DFT results

| crystal | symmetry | theory | remark | heat of formation [eV per atom] | measured |
|---|---|---|---|---|---|
| orthorhombic Al2In2BiAsSb2 | Fmm2, #42 | r²SCAN | - | -0.24 | - |
| rhombohedral NaAuH2 | R-3m, #166 | PBEsol+D3 | - | -0.14 | - |
| hexagonal ScPtAl | P-62m, #189 | PBEsol | - | -1.12 | - |
| orthorhombic Sr3PbO4 | Amm2, #38 | PBEsol | - | -2.39 | - |
| monoclinic Li2Mg2InGaO6 | C2, #5 | r²SCAN+D3(BJ) | doubtful: it includes the strain energy of another functional's geometry | -2.45 | - |
| tetragonal TiSi4C5 | I-4, #82 | r²SCAN | - | -0.27 | - |
| orthorhombic MoCuNi2 | Pmm2, #25 | revTPSS | - | 0.11 | - |
| hexagonal Zr3Ga | P63/mmc, #194 | PBEsol | - | -0.35 | - |
| monoclinic Ba2CaTaS6 | C2/m, #12 | MACE-MPA-0 (machine-learned potential) | - | -1.54 | - |
| Sn2GeSi | P3m1 | LDA | - | 0.13 | - |
| monoclinic Cs2MgPbSeS3 | Cm, #8 | PBEsol | - | -0.90 | - |
| HfZr2Pt3Zn3 | Amm2 | PET-OMat-S (machine-learned potential) | - | -0.84 | - |
| monoclinic Sn2Nb2O7 | C2/m, #12 | PBEsol | - | -2.16 | - |
| trigonal In5AlN6 | P31m, #157 | r²SCAN | doubtful: two programs disagree under PBEsol | -0.34 | - |
| orthorhombic LaAlO3 | Imma, #74 | MS-PBEl | doubtful: it includes the strain energy of another functional's geometry | -3.31 | La2Al2O6 (R-3c): formation enthalpy -3588 kJ/mol, or -3.7185 eV/atom (298 K) |
| tetragonal Zr3ZnAl2 | P4/mmm, #123 | PET-MAD-S 1.6 (machine-learned potential) | - | -0.45 | - |
| trigonal ZrTiSnSe6 | P3m1, #156 | rVV10 | - | -0.87 | - |
| tetragonal ZrNbFe2 | P4/mmm, #123 | PET-OMat-S (machine-learned potential) | - | -0.12 | - |
| tetragonal TaTi2Mo3 | P4/mmm, #123 | LDA+SOC | doubtful: it includes the strain energy of another functional's geometry | -0.08 | - |
| monoclinic W2NbS3Se3 | Cm, #8 | HSE06+D3(BJ) | doubtful: it includes the strain energy of another functional's geometry | -0.90 | - |
| Mn4Pt4BiSb3 | P-43m | PET-OMat-S (machine-learned potential) | - | -0.32 | - |
| orthorhombic ScNi4Ga | Cmmm, #65 | optB86b-vdW | - | -0.46 | - |
| orthorhombic Zr3Nb3Ir2 | Pmm2, #25 | HSE06 | doubtful: it includes the strain energy of another functional's geometry | -0.49 | - |
| hexagonal BaHOCl | P63mc, #186 | PBEsol | - | -2.18 | BaCl2Ba(OH)2 (phase not stated): formation enthalpy -1824.4 kJ/mol (298 K) |